Relaxed structures from a DFT study of Ta on Si's site at the C core of the basal 90° Shockley partial in SiC (P63mc)

They can include metastable forms and reference structures, such as a clean host or a free molecule. Learned potentials proposed many of the starting structures, and made any amorphous part.

The defect in the dipole's cell (C448Si447Ta, net moment 1 μB), relaxed in r2SCAN:
896
Lattice="19.5304 -20.1947 -1.4829 17.7455 20.1947 1.5496 0 0 12.3107" pbc="T T T"
C 7.036 -2.946 -0.053
Si 5.346 -2.243 -0.076
C 19.101 -17.97 -0.025
Si 20.899 -17.346 -0.021
C 20.983 -15.451 0
C 15.688 -15.426 -0.01
Si 17.462 -14.803 -0.002
Si 22.775 -14.827 0.007
C 17.499 -12.909 0.017
C 22.814 -12.921 0.028
Si 15.737 -12.279 0.016
Si 21.041 -12.287 0.025
Si 26.387 -12.31 0.047
C 10.429 -10.417 0.023
C 15.737 -10.4 0.032
C 21.053 -10.391 0.041
Si 13.964 -9.783 0.031
Si 19.273 -9.762 0.04
C 8.65 -7.951 0.01
C 13.944 -7.906 0.047
Si 10.423 -7.358 0.036
C 31.812 -5.315 0.029
Si 6.948 -4.83 -0.017
Si 28.179 -4.574 0.036
C 33.734 -2.811 -0.001
C 28.169 -2.601 0.002
Si 31.966 -2.149 -0.019
C 26.399 -10.393 0.052
Si 24.618 -9.746 0.05
C 19.252 -7.865 0.056
C 24.616 -7.829 0.064
C 29.973 -7.822 0.051
Si 15.7 -7.265 0.054
Si 21.023 -7.231 0.063
Si 26.399 -7.175 0.066
C 10.42 -5.508 0.054
C 15.651 -5.383 0.073
C 20.97 -5.34 0.082
C 26.384 -5.255 0.079
Si 12.161 -4.844 0.065
Si 17.398 -4.732 0.08
Si 22.739 -4.693 0.091
C 12.132 -2.977 0.09
C 17.287 -2.839 0.101
C 22.623 -2.799 0.12
Si 10.376 -2.467 0.069
Si 15.494 -2.227 0.105
Si 20.796 -2.188 0.111
Si 26.226 -2.075 0.13
C 10.317 -0.651 0.094
C 15.278 -0.339 0.123
C 20.58 -0.304 0.13
Si 18.774 0.321 0.116
Si 13.451 0.259 0.154
Si 24.048 0.37 0.191
C 25.842 -0.22 0.298
C 29.62 -0.195 1.304
C 8.159 -0.478 1.391
C 2.919 -0.317 1.431
Si 4.746 0.291 1.402
Si 31.41 0.386 1.428
Si 18.243 -17.334 1.516
C 23.655 -15.47 1.544
C 18.327 -15.442 1.534
Si 14.832 -14.778 1.531
Si 20.109 -14.813 1.541
Si 7.771 -7.343 1.542
C 7.787 -5.484 1.53
C 4.438 -2.872 1.469
C 30.998 -2.758 1.533
Si 7.893 -2.331 1.494
Si 2.712 -2.213 1.467
Si 34.668 -2.185 1.532
Si 29.208 -2.05 1.501
C 34.877 -0.292 1.495
Si 36.68 0.333 1.511
C 4.935 2.184 1.453
C 31.585 2.274 1.501
Si 6.774 2.768 1.464
Si 33.359 2.881 1.517
Si 28.166 3.02 1.526
C 6.818 4.679 1.504
C 28.178 4.868 1.541
Si 8.621 5.298 1.549
Si 29.948 5.45 1.54
C 8.635 7.227 1.549
C 12.206 9.781 1.548
Si 10.429 10.442 1.542
C 15.8 12.311 1.532
C 21.103 12.288 1.54
Si 17.585 12.933 1.532
Si 22.876 12.895 1.542
Si 12.242 12.977 1.529
C 17.645 14.825 1.513
C 22.918 14.775 1.524
Si 14.099 15.486 1.507
Si 19.436 15.453 1.512
C 19.553 17.35 1.485
Si 17.81 17.996 1.482
C 14.857 -12.896 1.551
C 20.151 -12.914 1.56
C 25.487 -12.941 1.58
Si 13.091 -12.274 1.551
Si 18.383 -12.285 1.559
Si 23.711 -12.293 1.572
C 13.088 -10.408 1.566
C 18.389 -10.396 1.575
C 23.725 -10.388 1.585
Si 11.313 -9.808 1.565
Si 16.615 -9.768 1.574
Si 21.942 -9.754 1.584
Si 27.29 -9.744 1.595
C 11.303 -7.947 1.575
C 16.59 -7.879 1.591
C 21.929 -7.851 1.599
C 27.296 -7.816 1.601
Si 13.057 -7.305 1.589
Si 18.354 -7.245 1.598
Si 23.707 -7.208 1.605
Si 29.079 -7.168 1.589
C 13.025 -5.434 1.613
C 18.298 -5.358 1.617
C 23.667 -5.31 1.624
C 29.092 -5.234 1.577
Si 9.546 -4.899 1.589
Si 14.761 -4.763 1.617
Si 20.056 -4.715 1.625
Si 30.924 -4.658 1.565
Si 25.446 -4.644 1.629
C 9.572 -3.046 1.625
C 14.664 -2.877 1.642
C 19.938 -2.822 1.647
Si 12.882 -2.285 1.648
Si 18.13 -2.204 1.643
C 10.447 2.207 1.59
C 15.937 2.199 1.631
C 21.25 2.229 1.638
C 26.43 2.39 1.637
Si 12.305 2.777 1.613
Si 17.701 2.836 1.627
Si 22.987 2.877 1.641
C 12.233 4.679 1.587
C 17.614 4.725 1.603
C 22.921 4.761 1.608
Si 14.021 5.334 1.591
Si 19.379 5.365 1.602
Si 24.664 5.431 1.595
C 13.991 7.241 1.572
C 19.339 7.258 1.581
C 24.643 7.301 1.578
C 29.954 7.319 1.559
Si 12.204 7.869 1.563
Si 17.559 7.88 1.575
Si 22.869 7.895 1.58
Si 28.18 7.92 1.563
C 17.551 9.771 1.557
C 22.857 9.768 1.565
Si 15.777 10.409 1.55
Si 21.091 10.4 1.558
Si 26.398 10.381 1.568
C 25.352 -2.745 1.666
Si 23.489 -2.156 1.664
C 12.599 -0.429 1.701
C 17.924 -0.318 1.656
C 23.221 -0.279 1.715
Si 16.109 0.304 1.66
Si 21.421 0.338 1.673
Ta 10.433 0.169 1.844
Si 26.624 0.545 1.88
Si 28.832 0.548 2.807
Si 7.344 0.21 2.892
C 7.002 -2.985 3.019
Si 5.316 -2.256 3.01
C 5.522 -0.356 2.959
C 32.236 -0.263 2.981
Si 2.062 0.32 2.981
Si 34.034 0.348 3.029
C 7.643 2.115 3.023
C 2.236 2.212 2.999
C 29.008 2.394 3.043
Si 4.05 2.826 3
Si 30.766 2.943 3.047
Si 5.927 5.336 3.044
C 14.975 14.842 3.05
Si 16.778 15.466 3.048
C 16.893 17.363 3.025
C 19.1 -17.971 3.054
Si 20.897 -17.346 3.059
C 20.982 -15.452 3.078
C 15.688 -15.426 3.067
Si 17.462 -14.803 3.075
Si 22.774 -14.826 3.086
C 17.499 -12.91 3.094
C 22.814 -12.92 3.106
Si 15.737 -12.279 3.093
Si 21.041 -12.287 3.103
Si 26.385 -12.309 3.127
C 10.428 -10.417 3.101
C 15.737 -10.4 3.109
C 21.052 -10.391 3.119
C 26.398 -10.392 3.131
Si 13.964 -9.783 3.109
Si 19.273 -9.761 3.118
Si 24.618 -9.745 3.128
C 8.648 -7.95 3.087
C 13.944 -7.906 3.126
C 19.252 -7.865 3.134
C 24.616 -7.829 3.141
C 29.973 -7.822 3.129
Si 10.419 -7.354 3.111
Si 15.699 -7.264 3.133
Si 21.024 -7.231 3.141
Si 26.399 -7.175 3.143
C 10.408 -5.5 3.131
C 31.812 -5.315 3.107
Si 6.931 -4.851 3.056
Si 28.18 -4.574 3.114
C 33.735 -2.811 3.076
C 28.17 -2.6 3.079
Si 31.967 -2.149 3.059
C 34.204 2.238 3.054
Si 9.495 2.727 3.146
C 9.513 4.648 3.116
C 14.931 4.707 3.136
C 20.276 4.737 3.145
C 25.545 4.832 3.135
C 30.812 4.816 3.074
Si 11.316 5.302 3.122
Si 16.708 5.351 3.136
Si 22.031 5.382 3.142
Si 27.3 5.466 3.091
C 11.309 7.224 3.103
C 16.67 7.251 3.116
C 21.996 7.268 3.121
C 27.295 7.326 3.1
Si 9.528 7.871 3.091
Si 14.884 7.874 3.109
Si 20.22 7.884 3.117
Si 25.52 7.913 3.113
C 9.536 9.792 3.081
C 14.882 9.773 3.091
C 20.208 9.768 3.099
C 25.511 9.774 3.107
Si 13.105 10.419 3.085
Si 18.439 10.405 3.093
Si 23.739 10.389 3.101
C 13.127 12.33 3.07
C 18.458 12.3 3.074
C 23.743 12.264 3.085
Si 14.92 12.946 3.067
Si 20.235 12.92 3.074
C 20.29 14.809 3.055
Si 22.072 15.427 3.054
C 15.649 -5.381 3.154
C 20.971 -5.34 3.16
C 26.384 -5.255 3.157
Si 12.138 -4.821 3.152
Si 17.395 -4.73 3.159
Si 22.739 -4.693 3.169
C 12.072 -2.933 3.191
C 17.279 -2.837 3.18
C 22.623 -2.799 3.198
Si 10.294 -2.424 3.233
Si 15.482 -2.224 3.182
Si 20.796 -2.187 3.188
Si 26.226 -2.074 3.208
C 15.247 -0.337 3.205
C 20.579 -0.304 3.207
Si 13.399 0.262 3.23
Si 18.773 0.322 3.192
C 13.228 2.164 3.168
C 18.606 2.214 3.169
C 23.867 2.26 3.186
Si 15.013 2.812 3.162
Si 20.358 2.851 3.171
Si 25.57 2.97 3.173
Si 24.049 0.37 3.268
C 25.843 -0.22 3.375
C 9.672 -0.593 3.664
C 8.2 -0.593 4.301
C 29.621 -0.195 4.382
C 2.894 -0.319 4.527
Si 4.702 0.295 4.504
Si 31.41 0.386 4.506
C 4.916 2.188 4.542
C 17.999 19.891 4.534
Si 18.243 -17.334 4.595
C 23.651 -15.467 4.625
C 18.327 -15.442 4.612
Si 14.832 -14.778 4.609
Si 20.109 -14.813 4.619
C 14.857 -12.896 4.629
C 20.151 -12.913 4.638
Si 13.091 -12.274 4.629
Si 18.383 -12.284 4.636
C 13.088 -10.408 4.644
Si 11.313 -9.808 4.641
C 11.302 -7.945 4.649
Si 7.765 -7.354 4.621
C 7.773 -5.5 4.61
Si 30.924 -4.658 4.643
C 4.424 -2.881 4.555
C 30.998 -2.758 4.61
Si 7.844 -2.421 4.568
Si 2.701 -2.215 4.552
Si 34.668 -2.185 4.61
Si 29.209 -2.05 4.579
C 34.876 -0.292 4.574
Si 36.678 0.332 4.591
C 31.585 2.274 4.579
Si 6.752 2.781 4.556
Si 33.359 2.881 4.595
Si 28.166 3.02 4.603
C 6.81 4.688 4.589
C 28.178 4.868 4.619
Si 8.615 5.302 4.641
Si 29.948 5.45 4.618
C 8.633 7.229 4.631
C 13.991 7.24 4.65
C 29.954 7.319 4.637
Si 12.203 7.867 4.641
Si 28.18 7.92 4.64
C 12.206 9.78 4.626
C 17.55 9.771 4.634
C 22.857 9.767 4.641
Si 10.429 10.442 4.62
Si 15.777 10.408 4.627
Si 21.089 10.397 4.635
Si 26.397 10.381 4.645
C 15.8 12.31 4.609
C 21.099 12.283 4.617
Si 17.584 12.932 4.609
Si 22.871 12.888 4.62
Si 12.242 12.977 4.606
C 17.643 14.825 4.591
C 22.906 14.763 4.601
Si 14.099 15.486 4.585
Si 19.434 15.452 4.589
C 19.551 17.349 4.563
Si 17.807 17.995 4.559
C 25.485 -12.939 4.66
Si 23.71 -12.292 4.651
C 18.389 -10.396 4.653
C 23.724 -10.387 4.663
Si 16.615 -9.768 4.652
Si 21.942 -9.754 4.662
Si 27.291 -9.743 4.672
C 16.591 -7.879 4.669
C 21.929 -7.85 4.677
C 27.296 -7.816 4.679
Si 13.055 -7.301 4.664
Si 18.354 -7.245 4.675
Si 23.707 -7.208 4.683
Si 29.08 -7.168 4.667
C 13.019 -5.427 4.686
C 18.298 -5.357 4.694
C 23.667 -5.31 4.702
C 29.093 -5.234 4.655
Si 9.537 -4.928 4.68
Si 14.753 -4.755 4.694
Si 20.056 -4.714 4.702
Si 25.447 -4.644 4.706
C 9.533 -3.098 4.747
C 14.647 -2.86 4.719
C 19.937 -2.821 4.723
C 25.353 -2.745 4.743
Si 12.859 -2.264 4.736
Si 18.129 -2.202 4.718
Si 23.49 -2.156 4.741
C 17.921 -0.317 4.729
Si 16.104 0.307 4.732
Si 21.423 0.338 4.749
C 10.497 2.097 4.706
C 15.935 2.201 4.705
C 21.251 2.23 4.715
C 26.43 2.39 4.714
Si 12.298 2.771 4.702
Si 17.7 2.836 4.702
Si 22.988 2.877 4.718
C 12.233 4.674 4.667
C 17.614 4.725 4.679
C 22.922 4.761 4.685
Si 14.019 5.332 4.669
Si 19.379 5.365 4.679
Si 24.664 5.431 4.672
C 19.339 7.258 4.658
C 24.643 7.301 4.655
Si 17.558 7.88 4.652
Si 22.869 7.895 4.656
C 12.542 -0.379 4.804
C 23.222 -0.278 4.792
Si 10.663 0.195 4.979
Si 26.624 0.545 4.958
Si 7.446 0.195 5.892
Si 28.832 0.548 5.885
C 5.587 -0.363 6.003
C 19.098 -17.97 6.134
Si 20.895 -17.344 6.139
C 15.688 -15.426 6.145
Si 6.926 -4.865 6.141
C 6.988 -2.999 6.112
Si 5.316 -2.259 6.086
Si 31.967 -2.149 6.137
C 32.235 -0.263 6.059
Si 2.053 0.321 6.069
Si 34.033 0.348 6.108
C 7.67 2.103 6.073
C 2.231 2.214 6.082
C 34.203 2.238 6.132
C 29.008 2.394 6.121
Si 4.043 2.83 6.083
Si 30.766 2.942 6.125
Si 5.923 5.34 6.126
C 13.127 12.33 6.147
Si 14.92 12.946 6.145
C 14.975 14.842 6.127
C 20.285 14.805 6.134
Si 22.066 15.418 6.134
Si 16.778 15.465 6.126
C 16.893 17.363 6.104
C 20.98 -15.45 6.157
Si 17.462 -14.803 6.153
Si 22.772 -14.824 6.165
C 17.499 -12.909 6.172
C 22.813 -12.919 6.185
Si 15.736 -12.279 6.171
Si 21.04 -12.286 6.181
Si 26.386 -12.309 6.204
C 10.429 -10.418 6.177
C 15.737 -10.399 6.187
C 21.052 -10.391 6.196
C 26.399 -10.392 6.208
Si 13.964 -9.782 6.185
Si 19.273 -9.761 6.195
Si 24.618 -9.745 6.206
C 8.648 -7.954 6.165
C 13.943 -7.904 6.2
C 19.253 -7.865 6.211
C 24.616 -7.829 6.219
C 29.973 -7.821 6.206
Si 10.421 -7.363 6.191
Si 15.699 -7.262 6.208
Si 21.024 -7.231 6.218
Si 26.399 -7.175 6.221
C 10.414 -5.515 6.212
C 15.648 -5.378 6.227
C 20.971 -5.34 6.236
C 26.384 -5.254 6.235
C 31.813 -5.315 6.185
Si 12.139 -4.822 6.229
Si 17.395 -4.729 6.235
Si 22.74 -4.693 6.246
Si 28.18 -4.574 6.191
C 33.735 -2.811 6.155
C 28.17 -2.6 6.157
C 13.244 2.171 6.247
C 18.608 2.215 6.244
Si 9.532 2.697 6.211
Si 15.02 2.818 6.239
Si 20.359 2.852 6.247
C 9.522 4.632 6.189
C 14.935 4.711 6.213
C 20.277 4.738 6.222
C 25.545 4.832 6.213
C 30.812 4.815 6.152
Si 11.317 5.3 6.199
Si 16.71 5.354 6.213
Si 22.031 5.382 6.22
Si 27.3 5.466 6.168
C 11.309 7.223 6.181
C 16.671 7.252 6.194
C 21.996 7.268 6.198
C 27.295 7.326 6.177
Si 9.529 7.872 6.169
Si 14.885 7.874 6.186
Si 20.22 7.884 6.194
Si 25.52 7.912 6.19
C 9.537 9.794 6.159
C 14.882 9.773 6.169
C 20.207 9.767 6.177
C 25.511 9.773 6.185
Si 13.105 10.419 6.162
Si 18.438 10.404 6.17
Si 23.737 10.385 6.179
C 18.456 12.299 6.151
C 23.737 12.257 6.163
Si 20.233 12.917 6.152
C 12.078 -2.935 6.268
C 17.281 -2.836 6.254
C 22.624 -2.799 6.274
Si 10.31 -2.409 6.303
Si 15.484 -2.221 6.257
Si 20.798 -2.187 6.264
Si 26.226 -2.074 6.285
C 15.254 -0.334 6.276
C 20.582 -0.304 6.281
Si 13.422 0.277 6.311
Si 18.778 0.323 6.264
Si 24.049 0.37 6.345
C 23.867 2.26 6.264
Si 25.57 2.97 6.251
C 25.842 -0.22 6.453
C 9.876 -0.577 6.614
C 8.297 -0.561 7.304
C 29.62 -0.195 7.46
C 4.429 -2.877 7.634
Si 7.886 -2.397 7.621
Si 2.707 -2.214 7.63
C 2.922 -0.318 7.597
Si 4.75 0.293 7.565
Si 31.41 0.386 7.584
C 4.932 2.185 7.612
Si 6.773 2.769 7.619
C 19.548 17.348 7.646
Si 17.805 17.995 7.641
C 17.993 19.891 7.619
Si 18.241 -17.333 7.673
C 23.654 -15.469 7.7
C 18.326 -15.441 7.69
Si 14.832 -14.779 7.687
Si 20.108 -14.812 7.697
C 14.857 -12.897 7.706
C 20.15 -12.913 7.716
C 25.486 -12.942 7.736
Si 13.092 -12.275 7.706
Si 18.383 -12.284 7.714
Si 23.711 -12.293 7.728
C 13.089 -10.41 7.72
C 18.389 -10.396 7.73
C 23.725 -10.387 7.741
Si 11.315 -9.812 7.719
Si 16.615 -9.768 7.729
Si 21.942 -9.754 7.739
Si 27.291 -9.742 7.75
C 11.306 -7.952 7.727
C 16.591 -7.878 7.744
Si 7.767 -7.355 7.7
Si 13.057 -7.304 7.74
Si 29.08 -7.167 7.745
C 7.779 -5.5 7.689
C 29.093 -5.234 7.732
Si 30.924 -4.658 7.721
C 30.998 -2.758 7.688
Si 34.667 -2.185 7.689
Si 29.208 -2.05 7.657
C 34.874 -0.292 7.654
Si 36.676 0.333 7.673
C 31.585 2.274 7.657
Si 33.359 2.881 7.672
Si 28.166 3.02 7.681
C 6.817 4.68 7.66
C 12.238 4.676 7.744
C 28.178 4.868 7.697
Si 8.623 5.295 7.712
Si 14.023 5.335 7.746
Si 29.948 5.449 7.696
C 8.634 7.226 7.706
C 13.992 7.242 7.728
C 19.34 7.259 7.736
C 24.643 7.301 7.733
C 29.954 7.318 7.715
Si 12.204 7.868 7.718
Si 17.56 7.881 7.73
Si 22.869 7.894 7.735
Si 28.18 7.92 7.717
C 12.207 9.781 7.703
C 17.551 9.772 7.712
C 22.856 9.765 7.72
Si 10.43 10.444 7.697
Si 15.777 10.409 7.705
Si 21.088 10.396 7.714
Si 26.397 10.378 7.723
C 15.799 12.31 7.687
C 21.097 12.281 7.695
Si 17.584 12.932 7.687
Si 22.868 12.883 7.698
Si 12.242 12.977 7.684
C 17.642 14.824 7.669
C 22.901 14.756 7.681
Si 14.099 15.486 7.663
Si 19.432 15.451 7.669
C 21.929 -7.85 7.755
C 27.296 -7.815 7.756
Si 18.355 -7.245 7.751
Si 23.707 -7.208 7.761
C 13.024 -5.43 7.76
C 18.3 -5.357 7.769
C 23.667 -5.309 7.779
Si 9.543 -4.926 7.752
Si 14.757 -4.756 7.77
Si 20.058 -4.715 7.778
Si 25.446 -4.644 7.784
C 9.556 -3.097 7.809
C 14.66 -2.863 7.794
C 19.941 -2.822 7.799
C 25.353 -2.745 7.821
Si 12.876 -2.263 7.809
Si 18.135 -2.203 7.792
Si 23.489 -2.156 7.819
C 17.935 -0.317 7.8
Si 16.128 0.309 7.799
Si 21.422 0.338 7.826
C 10.514 2.09 7.781
C 15.945 2.203 7.78
C 21.25 2.229 7.792
C 26.43 2.39 7.792
Si 12.309 2.774 7.777
Si 17.706 2.839 7.779
Si 22.987 2.877 7.796
C 17.617 4.727 7.757
C 22.921 4.761 7.763
Si 19.381 5.366 7.757
Si 24.664 5.431 7.75
C 12.592 -0.376 7.878
C 23.221 -0.279 7.87
Si 10.714 0.189 8.017
Si 26.624 0.545 8.036
Si 7.512 0.207 8.961
Si 28.831 0.548 8.963
C 5.631 -0.358 9.071
C 32.234 -0.263 9.137
Si 2.071 0.322 9.141
C 7.692 2.109 9.144
C 19.1 -17.97 9.209
Si 20.898 -17.345 9.214
C 20.982 -15.45 9.233
C 15.688 -15.426 9.223
Si 17.462 -14.803 9.231
Si 22.774 -14.826 9.241
C 17.499 -12.909 9.25
Si 15.737 -12.279 9.248
C 8.649 -7.954 9.244
Si 6.938 -4.85 9.215
C 7.017 -2.974 9.177
C 33.734 -2.811 9.233
C 28.169 -2.6 9.235
Si 5.337 -2.251 9.158
Si 31.966 -2.149 9.214
Si 34.032 0.349 9.186
C 2.238 2.214 9.156
C 34.202 2.239 9.21
C 29.007 2.394 9.199
Si 4.053 2.827 9.156
Si 30.766 2.942 9.203
C 30.812 4.815 9.23
Si 5.927 5.335 9.199
Si 27.3 5.465 9.246
Si 9.53 7.874 9.244
C 9.537 9.795 9.236
C 14.883 9.775 9.246
Si 13.106 10.42 9.24
Si 18.438 10.404 9.248
C 13.127 12.331 9.225
C 18.457 12.299 9.23
C 23.739 12.257 9.242
Si 14.92 12.946 9.223
Si 20.233 12.918 9.23
C 14.975 14.842 9.206
C 20.287 14.806 9.212
Si 22.067 15.421 9.213
Si 16.777 15.465 9.205
C 16.892 17.363 9.184
C 22.814 -12.92 9.262
Si 21.041 -12.286 9.259
Si 26.386 -12.308 9.279
C 10.429 -10.418 9.256
C 15.738 -10.4 9.264
C 21.052 -10.391 9.274
C 26.398 -10.391 9.285
Si 13.965 -9.784 9.262
Si 19.273 -9.761 9.273
Si 24.618 -9.745 9.283
C 13.946 -7.908 9.276
C 19.252 -7.865 9.289
C 24.616 -7.828 9.297
C 29.973 -7.821 9.284
Si 10.424 -7.367 9.266
Si 15.7 -7.264 9.285
Si 21.024 -7.231 9.296
Si 26.399 -7.175 9.299
C 10.42 -5.522 9.282
C 15.653 -5.381 9.303
C 20.971 -5.34 9.314
C 26.384 -5.254 9.312
C 31.812 -5.315 9.263
Si 12.146 -4.829 9.302
Si 17.4 -4.731 9.311
Si 22.74 -4.693 9.324
Si 28.179 -4.574 9.269
C 12.098 -2.944 9.337
C 17.292 -2.839 9.329
Si 15.503 -2.223 9.329
Si 20.797 -2.188 9.343
C 15.301 -0.336 9.34
Si 18.777 0.322 9.344
C 13.263 2.175 9.32
C 18.607 2.215 9.324
C 23.866 2.26 9.341
Si 9.553 2.705 9.274
Si 15.031 2.823 9.315
Si 20.358 2.851 9.326
Si 25.569 2.97 9.329
C 9.529 4.637 9.261
C 14.941 4.715 9.29
C 20.276 4.738 9.301
C 25.545 4.832 9.29
Si 11.322 5.305 9.274
Si 16.714 5.356 9.291
Si 22.031 5.382 9.298
C 11.311 7.227 9.258
C 16.673 7.254 9.271
C 21.996 7.267 9.277
C 27.295 7.325 9.255
Si 14.887 7.876 9.264
Si 20.22 7.884 9.273
Si 25.52 7.912 9.268
C 20.207 9.767 9.256
C 25.511 9.772 9.263
Si 23.737 10.385 9.257
C 22.624 -2.799 9.352
Si 10.335 -2.414 9.359
Si 26.226 -2.074 9.363
C 20.581 -0.304 9.36
Si 13.498 0.282 9.361
Si 24.048 0.37 9.423
C 25.842 -0.22 9.531
C 9.933 -0.575 9.622
C 8.357 -0.547 10.396
C 29.619 -0.195 10.538
Si 4.776 0.293 10.639
Si 18.243 -17.333 10.749
C 4.443 -2.871 10.707
Si 7.914 -2.38 10.696
Si 2.717 -2.212 10.704
Si 29.208 -2.05 10.734
C 2.938 -0.316 10.67
C 34.876 -0.291 10.729
Si 36.679 0.333 10.746
Si 31.409 0.386 10.662
C 4.94 2.186 10.685
C 31.585 2.274 10.734
Si 6.78 2.765 10.691
C 6.82 4.679 10.734
C 17.644 14.825 10.747
Si 14.098 15.486 10.741
Si 19.435 15.453 10.747
C 19.552 17.35 10.724
Si 17.809 17.996 10.718
C 18.004 19.892 10.693
C 23.656 -15.471 10.776
C 18.327 -15.442 10.767
Si 14.832 -14.778 10.765
Si 20.109 -14.812 10.774
C 14.857 -12.896 10.784
C 20.151 -12.913 10.794
C 25.488 -12.943 10.812
Si 13.092 -12.274 10.784
Si 18.383 -12.284 10.792
Si 23.712 -12.294 10.805
C 13.089 -10.409 10.799
C 18.389 -10.396 10.808
C 23.725 -10.388 10.818
Si 11.314 -9.81 10.798
Si 16.615 -9.768 10.807
Si 21.942 -9.754 10.817
Si 27.29 -9.743 10.827
C 11.305 -7.949 10.808
C 16.591 -7.879 10.823
C 21.929 -7.851 10.832
C 27.296 -7.816 10.834
Si 7.766 -7.35 10.777
Si 13.06 -7.309 10.816
Si 18.354 -7.245 10.83
Si 23.707 -7.208 10.839
Si 29.079 -7.168 10.822
C 7.78 -5.495 10.765
C 13.033 -5.44 10.833
C 18.299 -5.358 10.849
C 29.092 -5.234 10.81
Si 9.547 -4.938 10.817
Si 14.765 -4.762 10.845
Si 30.924 -4.658 10.798
C 30.998 -2.758 10.766
Si 34.668 -2.185 10.766
C 10.54 2.101 10.837
Si 12.324 2.786 10.848
Si 33.358 2.881 10.75
Si 28.166 3.02 10.759
C 12.246 4.684 10.82
C 17.616 4.726 10.835
C 22.921 4.761 10.841
C 28.178 4.868 10.774
Si 8.621 5.307 10.778
Si 14.027 5.339 10.823
Si 19.381 5.365 10.835
Si 24.664 5.431 10.828
Si 29.948 5.449 10.773
C 8.633 7.233 10.779
C 13.994 7.245 10.805
C 19.34 7.258 10.815
C 24.643 7.301 10.811
C 29.954 7.318 10.792
Si 12.206 7.87 10.795
Si 17.56 7.881 10.809
Si 22.869 7.894 10.813
Si 28.18 7.919 10.796
C 12.207 9.782 10.781
C 17.551 9.772 10.791
C 22.856 9.766 10.798
Si 10.43 10.443 10.775
Si 15.777 10.409 10.783
Si 21.089 10.398 10.792
Si 26.398 10.378 10.801
C 15.8 12.311 10.765
C 21.1 12.284 10.773
Si 17.585 12.932 10.765
Si 22.872 12.889 10.776
Si 12.242 12.977 10.762
C 22.911 14.766 10.758
C 23.666 -5.31 10.857
Si 20.057 -4.715 10.857
Si 25.446 -4.644 10.862
C 9.568 -3.119 10.854
C 14.68 -2.87 10.865
C 19.94 -2.822 10.879
C 25.352 -2.745 10.899
Si 12.906 -2.274 10.872
Si 18.134 -2.204 10.874
Si 23.489 -2.156 10.897
C 12.698 -0.38 10.897
C 17.933 -0.318 10.885
C 23.22 -0.279 10.948
Si 10.89 0.21 10.939
Si 16.124 0.306 10.887
Si 21.42 0.338 10.906
C 15.942 2.2 10.862
C 21.249 2.229 10.871
C 26.43 2.39 10.87
Si 17.704 2.837 10.859
Si 22.987 2.877 10.874
Si 26.623 0.545 11.114
Si 28.831 0.548 12.041
Si 7.556 0.207 12.108
C 5.641 -0.353 12.155
C 32.235 -0.263 12.214
Si 2.069 0.321 12.21
C 7.696 2.119 12.222
C 2.239 2.214 12.231
Si 4.055 2.826 12.229
Si 34.033 0.349 12.262
C 34.203 2.239 12.288
C 29.007 2.394 12.276
Si 9.534 2.737 12.312
Si 30.766 2.942 12.28
C 9.523 4.657 12.321
C 30.811 4.815 12.308
Si 5.929 5.334 12.274
Si 11.32 5.309 12.347
Si 27.3 5.466 12.324
C 11.311 7.228 12.335
C 16.672 7.252 12.349
C 27.295 7.326 12.333
Si 9.53 7.873 12.321
Si 14.886 7.876 12.342
Si 25.52 7.912 12.346
C 9.537 9.794 12.314
C 14.882 9.774 12.325
C 20.208 9.769 12.334
C 25.511 9.773 12.341
Si 13.105 10.42 12.318
Si 18.439 10.405 12.326
Si 23.738 10.387 12.335
C 13.127 12.331 12.303
C 18.459 12.301 12.307
C 23.74 12.26 12.319
Si 14.92 12.946 12.301
Si 20.236 12.921 12.308
C 14.975 14.842 12.283
C 20.292 14.809 12.289
Si 22.074 15.427 12.289
Si 16.778 15.466 12.282
C 16.893 17.363 12.26
C 13.245 2.164 12.405
C 18.606 2.214 12.404
C 23.867 2.26 12.419
Si 15.022 2.815 12.397
Si 20.358 2.851 12.405
Si 25.57 2.97 12.406
C 14.936 4.709 12.369
C 20.276 4.737 12.379
C 25.545 4.832 12.368
Si 16.711 5.353 12.369
Si 22.031 5.382 12.376
C 21.996 7.268 12.355
Si 20.22 7.884 12.351
C 18.003 19.892 13.766
